First-principles data

r²SCAN+rVV10 run on Ba5SnBr6 [C2/m] (remark: the crystal is unstable) finished: energy to give off solid Br = 3.65 eV per Br atom
optB86b-vdW run on Li4PdBr2 [R-3m] (remark: the crystal is unstable) finished: energy to give off solid Br = 2.49 eV per Br atom
r²SCAN+rVV10 run on elpasolite Cs2NaBiBr6 (remark: the crystal is unstable) finished: energy to give off solid Br = 1.13 eV per Br atom
rev-vdW-DF2 run on Cs2SeBr6 [Fm-3m] finished: energy to give off solid Br = 0.45 eV per Br atom
rev-vdW-DF2 run on Ca2ThBr6 [P3m1] (remark: the crystal is unstable) finished: energy to give off solid Br = 2.06 eV per Br atom
rev-vdW-DF2 run on Rb2SeBr6 [Fm-3m] finished: energy to give off solid Br = 0.37 eV per Br atom
r²SCAN+rVV10 run on Cs2PdBr4 [Cmce] finished: energy to give off solid Br = 0.73 eV per Br atom, mass that the first step gives off as Br = 23.1 %
optB86b-vdW run on vacancy-ordered double perovskite Rb2PdBr6 finished: energy to give off solid Br = 0.46 eV per Br atom
r²SCAN+U+rVV10 run on Rb2NiMnBr6 [P4/mbm], species: Br finished: energy to give off solid Br = 1.04 eV per Br atom, mass that the first step gives off as Br = 20.9 %